Computed values

Formula; Symmetry; System; Method; Bulk resistivity at room temperature [μΩ-cm]
Y2InGe; Amm2; on the lattice of La2InGe; r²SCAN; 64